Computed values

* Sc2PtSe (Cmcm, No. 63): r2SCAN mean interband ε2 from 800 to 2500 nm 12
* SrCaGa2Si2 (P63/mmc, No. 194): r2SCAN mean interband ε2 from 800 to 2500 nm 15
* CoPd4Au (Pmmm): r2SCAN mean interband ε2 from 800 to 2500 nm 47
* CuPdSe (C2/m): r2SCAN mean interband ε2 from 800 to 2500 nm 30
* La4SI5 (C2/m): r²SCAN+rVV10 mean interband ε2 from 800 to 2500 nm 13
* Y3Rh2PtIn3 (P-62m, No. 189): r2SCAN mean interband ε2 from 800 to 2500 nm 39
* TmIr3B2 (P6/mmm): r2SCAN mean interband ε2 from 800 to 2500 nm 31
* anticotunnite Mg2Ge: r2SCAN mean interband ε2 from 800 to 2500 nm 6.4
* AgBiAuSe3 (P21/m, No. 11): r²SCAN+rVV10 mean interband ε2 from 800 to 2500 nm 10
* Ti2IrPd5 (Pbam): r2SCAN mean interband ε2 from 800 to 2500 nm 32
* CaY2CSb (P4/mmm): r2SCAN mean interband ε2 from 800 to 2500 nm 11
* La2IrSn (Cmcm, No. 63): r2SCAN mean interband ε2 from 800 to 2500 nm 32
* Ba3Zn2Si2 (C2/m, No. 12): r2SCAN mean interband ε2 from 800 to 2500 nm 17
* HfTa5Mo4 (P4/mmm): r2SCAN mean interband ε2 from 800 to 2500 nm 49
* Ta5Mn (C2/m): r2SCAN mean interband ε2 from 800 to 2500 nm 34
* Zr3Bi (P4/mmm, No. 123): r2SCAN mean interband ε2 from 800 to 2500 nm 38
* RhPt3Si4 (Pm): r2SCAN mean interband ε2 from 800 to 2500 nm 6.6
* HfZnAl (P63/mmc, No. 194): r2SCAN mean interband ε2 from 800 to 2500 nm 19
* Hf3NiIr2GaAl2 (Amm2, No. 38): r2SCAN mean interband ε2 from 800 to 2500 nm 28
* Zr2ZnN (Cmcm, No. 63): r2SCAN mean interband ε2 from 800 to 2500 nm 33
* Th6C3N2H (C2/m): r2SCAN mean interband ε2 from 800 to 2500 nm 26
* BaIrB (Cmce, No. 64): r2SCAN mean interband ε2 from 800 to 2500 nm 22
* LaScPd2Si2 (P-3m1, No. 164): r2SCAN mean interband ε2 from 800 to 2500 nm 18
* PdZn2In (P63/mmc, No. 194): r2SCAN mean interband ε2 from 800 to 2500 nm 13